DFT results

r2SCAN on HSE06 geometries run on diamond cubic Si (Fd-3m, cubic), H interstitial adjacent to a substitutional Ge dopant, charge 0, spin 1/2, about C3v symmetry, nucleus: Si with 4 Si at 2.35 to 2.36 Å, 5.75 Å from the atom with the most spin, mean of 3 alike (remark: this charge is never the stable one; probably depends on the cell's size) finished: ∫(ρ↑ − ρ↓) dV over the atom's Voronoi cell = 0.003 electrons